Task: estimate the PBE0-D3(BJ)//ωB97X-D3(BJ) result for the SbCl3 + Cl⁺ + 2e⁻ channel in the electron ionization of gas-phase SbCl4 (remark: not checked against measurements).
Answer: thermochemical onset at 0 K 13.99 eV

Task: estimate the r²SCAN-D4//ωB97X-D3(BJ) result for the gas-phase electron–ZrCl4(OH2) collision process yielding the ZrCl3(OH2)⁺ fragment ion, a neutral Cl atom and 2 free electrons (remark: not checked against measurements).
Answer: thermochemical onset at 0 K 11.17 eV

Q: What does r²SCAN-D4//ωB97X-D3(BJ) give for the gas-phase dissociative ionization e⁻ + iPr-fmd → CH3CHNCHNCH(CH3)2 + CH3⁺ + 2 e⁻ (parent molecule: the neutral radical of the N,N'-diisopropylformamidinato ligand) (remark: not checked against measurements)?
A: The thermochemical onset at 0 K is 11.27 eV.

Q: What does ωB97M-V//ωB97X-D3(BJ) give for the gas-phase dissociative electron attachment e⁻ + BMe(NEtMe) → B(NEtMe) + CH3⁻ (remark: not checked against measurements)?
A: The thermochemical onset at 0 K is 2.77 eV.

Task: estimate the r²SCAN-D4//ωB97X-D3(BJ) result for the electron-impact fragmentation of SbHF gas into the cation SbH⁺ and the atomic anion F⁻ (remark: not checked against measurements).
Answer: thermochemical onset at 0 K 9.77 eV

Task: estimate the r²SCAN-D4//ωB97X-D3(BJ) result for the gas-phase dissociative ionization e⁻ + ZrO(OH) → ZrO + OH⁺ + 2 e⁻ (remark: not checked against measurements; a ground state's spin is unsure).
Answer: thermochemical onset at 0 K 18.16 eV

Q: What does r²SCAN-D4//ωB97X-D3(BJ) give for the gas-phase dissociative ionization e⁻ + InH2Et → InH2⁺ + C2H5 + 2 e⁻ (remark: not checked against measurements)?
A: The thermochemical onset at 0 K is 9.00 eV.

Q: What does ωB97M-V//ωB97X-D3(BJ) give for the gas-phase ion-pair formation e⁻ + TeH(vinyl) → TeH⁻ + C2H3⁺ + e⁻ (remark: not checked against measurements)?
A: The thermochemical onset at 0 K is 9.03 eV.

Q: What does B2GP-PLYP-D3(BJ)//ωB97X-D3(BJ) give for the gas-phase dissociative ionization e⁻ + MoEt → Mo + C2H5⁺ + 2 e⁻ (remark: not checked against measurements)?
A: The thermochemical onset at 0 K is 10.01 eV.

Q: What does PBE0-D3(BJ)//ωB97X-D3(BJ) give for the gas-phase dissociative electron attachment e⁻ + Mo(NtBu)Br → Mo(NtBu)⁻ + Br (remark: not checked against measurements)?
A: The thermochemical onset at 0 K is 3.81 eV.

Task: estimate the CCSD(T)//ωB97X-D3(BJ) result for the gas-phase dissociative ionization e⁻ + InMe(OiPr) → In(OiPr) + CH3⁺ + 2 e⁻ (remark: not checked against measurements).
Answer: thermochemical onset at 0 K 10.40 eV

Q: What does ωB97M-V//ωB97X-D3(BJ) give for the gas-phase dissociative ionization e⁻ + PMe2(NEt2) → PMe(NEt2)⁺ + CH3 + 2 e⁻ (remark: not checked against measurements)?
A: The thermochemical onset at 0 K is 8.95 eV.

Task: estimate the CCSD(T)//ωB97X-D3(BJ) result for the gas-phase dissociative electron attachment e⁻ + TaCl(OMe) → Ta(OMe) + Cl⁻ (remark: not checked against measurements; a ground state's spin is unsure; spin-contaminated).
Answer: thermochemical onset at 0 K 1.78 eV

Q: What does CCSD(T)//ωB97X-D3(BJ) give for the gas-phase dissociative electron attachment e⁻ + CrO2Me2 → Cr(O)Me2 + O⁻ (remark: not checked against measurements; some of this molecule's thresholds have a large triples correction)?
A: The thermochemical onset at 0 K is 4.17 eV.

Q: What does PBE0-D3(BJ)//ωB97X-D3(BJ) give for the reaction SiH2FBr(g) + e⁻ → SiHFBr(g) + H⁻(g) (remark: not checked against measurements)?
A: The thermochemical onset at 0 K is 3.14 eV.

Q: What does B2GP-PLYP-D3(BJ)//ωB97X-D3(BJ) give for the electron-impact fragmentation of YOCl gas into the cation YO⁺ and the atomic anion Cl⁻ (remark: not checked against measurements)?
A: The thermochemical onset at 0 K is 7.28 eV.